Simulation summary

MoAg₄ (I4/mmm, no. 139) was studied in EAM (force field), where its C44 equals 45.08 GPa, its Poisson's ratio from the Hill-averaged bulk and shear moduli equals 0.366, its speed of sound (longitudinal, polycrystalline) equals 3.863 km/s, its aggregate shear-wave velocity V_S equals 1.774 km/s and its θ_D from elastic constants equals 230.3 K.

Within r2SCAN, Pb₃AsClBr₂ (P4/mmm, no. 123) (remark: doubtful: differences from other cells or methods may come from unequal k-meshes, smearings or other settings) is found to have a C44 of 9.81 GPa.

Within PET-OMat-S (machine-learned potential), ScTiCu2 (P4/mmm) is found to have a C44 of 49.38 GPa, a Poisson's ratio from the Hill-averaged bulk and shear moduli of 0.339, a speed of sound (longitudinal, polycrystalline) of 5.104 km/s, an aggregate shear-wave velocity V_S of 2.520 km/s and a θ_D from elastic constants of 335.1 K.

Within PBEsol, MgHgGe₂As₄ (I4̄, no. 82) is found to have a C44 of 34.96 GPa, a Poisson's ratio from the Hill-averaged bulk and shear moduli of 0.307, a speed of sound (longitudinal, polycrystalline) of 4.088 km/s, an aggregate shear-wave velocity V_S of 2.157 km/s and a θ_D from elastic constants of 245.9 K.

Within PBEsol, MgPbSnSe3 (P3m1) is found to have a C44 of 40.71 GPa, a Poisson's ratio from the Hill-averaged bulk and shear moduli of 0.284, a speed of sound (longitudinal, polycrystalline) of 3.860 km/s, an aggregate shear-wave velocity V_S of 2.118 km/s and a θ_D from elastic constants of 239.9 K.

CsGeO₆Br (P312, no. 149) (using the CsGeO₆I cell parameters) was studied in MACE-MPA-0 (machine-learned potential), where its C44 equals 4.16 GPa, its Poisson's ratio from the Hill-averaged bulk and shear moduli equals 0.318, its speed of sound (longitudinal, polycrystalline) equals 3.555 km/s, its aggregate shear-wave velocity V_S equals 1.838 km/s and its θ_D from elastic constants equals 234.1 K.

WGe₄C₅ (R3m, no. 160) was studied in PET-OMAD-S (machine-learned potential), where its C44 equals 85.57 GPa, its Poisson's ratio from the Hill-averaged bulk and shear moduli equals 0.256, its speed of sound (longitudinal, polycrystalline) equals 6.762 km/s, its aggregate shear-wave velocity V_S equals 3.870 km/s and its θ_D from elastic constants equals 557.9 K.

Au₂AgSb (P4/mmm, no. 123) (using the Pd₂AgSb cell parameters) was studied in PBEsol, where its C44 equals 61.45 GPa.

Ta8Hg (I4/mmm) was studied in PET-OMAD-S (machine-learned potential), where its C44 equals 73.43 GPa and its Poisson's ratio from the Hill-averaged bulk and shear moduli equals 0.390.

Within PET-OMAD-S (machine-learned potential), SrTiSb₂ (R3̄m, no. 166) is found to have a C44 of 45.74 GPa, a Poisson's ratio from the Hill-averaged bulk and shear moduli of 0.276, a speed of sound (longitudinal, polycrystalline) of 4.027 km/s, an aggregate shear-wave velocity V_S of 2.241 km/s and a θ_D from elastic constants of 246.9 K.

Within MACE-MPA-0 (machine-learned potential), Mg₃Ru₂In₂ (R3̄m, no. 166) is found to have a C44 of 39.11 GPa, a Poisson's ratio from the Hill-averaged bulk and shear moduli of 0.278, a speed of sound (longitudinal, polycrystalline) of 4.537 km/s, an aggregate shear-wave velocity V_S of 2.517 km/s and a θ_D from elastic constants of 316.1 K.

La₂PtAuGa₄Al₈ (I4/mmm, no. 139) was studied in r2SCAN, where its C44 equals 72.98 GPa, its Poisson's ratio from the Hill-averaged bulk and shear moduli equals 0.240, its speed of sound (longitudinal, polycrystalline) equals 5.297 km/s, its aggregate shear-wave velocity V_S equals 3.099 km/s and its θ_D from elastic constants equals 382.5 K.

In₂Al₃N₄P (I4̄m2, no. 119) was studied in PET-OMAD-S (machine-learned potential), where its C44 equals 16.45 GPa, its Poisson's ratio from the Hill-averaged bulk and shear moduli equals 0.396, its empirically estimated Vickers hardness equals 4.823 GPa, its speed of sound (longitudinal, polycrystalline) equals 6.216 km/s, its aggregate shear-wave velocity V_S equals 2.575 km/s and its θ_D from elastic constants equals 362.4 K.

LiLaPt₂Al₂ (P3̄m1, no. 164) was studied in PET-MAD-S 1.6 (machine-learned potential), where its C44 equals 21.76 GPa, its Poisson's ratio from the Hill-averaged bulk and shear moduli equals 0.353, its speed of sound (longitudinal, polycrystalline) equals 3.689 km/s, its aggregate shear-wave velocity V_S equals 1.758 km/s and its θ_D from elastic constants equals 221.4 K.

Within PBEsol, Hg3ZnS2Se2 (P3m1) is found to have a C44 of 14.70 GPa, a Poisson's ratio from the Hill-averaged bulk and shear moduli of 0.370, a speed of sound (longitudinal, polycrystalline) of 3.279 km/s, an aggregate shear-wave velocity V_S of 1.491 km/s and a θ_D from elastic constants of 169.9 K.

ScPt₅P (P4/mmm, no. 123) was studied in MACE-MPA-0 (machine-learned potential), where its C44 equals 59.18 GPa, its Poisson's ratio from the Hill-averaged bulk and shear moduli equals 0.353, its speed of sound (longitudinal, polycrystalline) equals 4.380 km/s, its aggregate shear-wave velocity V_S equals 2.086 km/s and its θ_D from elastic constants equals 278.5 K.

AuAg₄ (I4/mmm, no. 139) was studied in EAM (force field), where its C44 equals 47.11 GPa, its Poisson's ratio from the Hill-averaged bulk and shear moduli equals 0.368, its speed of sound (longitudinal, polycrystalline) equals 3.514 km/s, its aggregate shear-wave velocity V_S equals 1.608 km/s and its θ_D from elastic constants equals 210.0 K.

Ti4C2TeSe (P-6m2) (on the lattice of Zr4C2TeSe) was studied in r2SCAN, where its C44 equals 36.84 GPa, its Poisson's ratio from the Hill-averaged bulk and shear moduli equals 0.140, its speed of sound (longitudinal, polycrystalline) equals 4.767 km/s, its aggregate shear-wave velocity V_S equals 3.083 km/s and its θ_D from elastic constants equals 389.0 K.

Within PET-MAD-S 1.6 (machine-learned potential), Mg₂BeCd₃Te₆ (P3m1, no. 156) is found to have a C44 of 10.72 GPa, a Poisson's ratio from the Hill-averaged bulk and shear moduli of 0.344, a speed of sound (longitudinal, polycrystalline) of 3.390 km/s, an aggregate shear-wave velocity V_S of 1.652 km/s and a θ_D from elastic constants of 173.0 K.

Ti₄CoCu (P4/mmm, no. 123) was studied in MACE-MPA-0 (machine-learned potential), where its C44 equals 76.58 GPa, its Poisson's ratio from the Hill-averaged bulk and shear moduli equals 0.342, its speed of sound (longitudinal, polycrystalline) equals 6.269 km/s, its aggregate shear-wave velocity V_S equals 3.069 km/s and its θ_D from elastic constants equals 416.4 K.

Within PET-OMat-S (machine-learned potential), TaAl₂C₂ (P6₃/mmc, no. 194) is found to have a C44 of 35.83 GPa, a Poisson's ratio from the Hill-averaged bulk and shear moduli of 0.292, a speed of sound (longitudinal, polycrystalline) of 6.162 km/s, an aggregate shear-wave velocity V_S of 3.342 km/s and a θ_D from elastic constants of 478.1 K.

La₂ScAg (I4/mmm, no. 139) was studied in PET-OMat-S (machine-learned potential), where its C44 equals 27.70 GPa, its Poisson's ratio from the Hill-averaged bulk and shear moduli equals 0.281, its speed of sound (longitudinal, polycrystalline) equals 3.282 km/s, its aggregate shear-wave velocity V_S equals 1.810 km/s and its θ_D from elastic constants equals 195.7 K.

Cd6SSeTe4 (P3m1) was studied in MACE-MPA-0 (machine-learned potential), where its C44 equals 10.14 GPa, its Poisson's ratio from the Hill-averaged bulk and shear moduli equals 0.347, its speed of sound (longitudinal, polycrystalline) equals 3.127 km/s, its aggregate shear-wave velocity V_S equals 1.514 km/s and its θ_D from elastic constants equals 156.4 K.

Within MACE-MPA-0 (machine-learned potential), Ru₂Co₃Si₁₀ (R3̄m, no. 166) is found to have a C44 of 49.68 GPa, a Poisson's ratio from the Hill-averaged bulk and shear moduli of 0.411, a speed of sound (longitudinal, polycrystalline) of 6.402 km/s, an aggregate shear-wave velocity V_S of 2.483 km/s and a θ_D from elastic constants of 349.2 K.